Computed values

| compound | symmetry | case | method | result |
|---|---|---|---|---|
| Sr₂Sn intermetallic | Fm3̄m | constrained to the Sr₂Ge lattice | HSE | calculated direct gap E_g,dir 0.722 eV |
| cesium cadmium phosphide CsCdP | P6₃/mmc | - | vdW-DF3-opt1 | atomic volume 31.7 Å^3/atom |
| AlNaPH | P6₃mc | at p = 2.5 GPa | GGA-PBEsol | min. optical phonon freq. at Γ (imag. as negative) 92.46 cm-1; mean electronic dielectric constant ε_∞ 6.111; n_avg (long-wavelength limit, mean over directions) 2.472; linear birefringence (e-ray index minus o-ray index) -0.382 |
| CaIrCuZn intermetallic | R3m | - | PBEsol+SOC | average DOS within approximately ±0.2 eV of the Fermi level 0.432 states/eV per atom |
| ordered Si₀.₅Ge₀.₅ | P6̄m2 | - | HSE | calculated direct gap E_g,dir 1.173 eV |
| IrNiSi | P42/mmc | - | HSE | ΔH_f -0.59 eV per atom |
| Ga₂Al₃PBi₄ | R3m | - | r2SCAN+D3(BJ)+SOC | ΔH_f -0.02 eV per atom |
| magnesium aluminum gallium oxide Mg₂Al₃GaO₈ | Cm | - | HSE | D_calc 4.459 g/cm^3; avg. NN distance r_NN 1.907 Å; lattice parameter along the a axis 9.249 Å; cell length b 2.796 Å; lattice constant c 9.425 Å; lattice angle β of the conventional cell 90.26 degrees |
| In₂Sn intermetallic | C2/m | - | GGA-PBEsol | min. optical phonon freq. at Γ (imag. as negative) 45.30 cm-1 |
| Mg₄Ba₂Se₅S | C2 | - | rMS-RPBEl | atomic volume 26.7 Å^3/atom |
| tantalum niobium titanium nitride Ta₂NbTiN₄ | Pmm2 | constrained to the Ta₂NbVN₄ lattice | HSEsol | average DOS within approximately ±0.2 eV of the Fermi level 0.346 states/eV per atom |
| CaHfSiO5 | C2/c | - | GGA-PBEsol | electron effective mass m* 0.55 m_0 |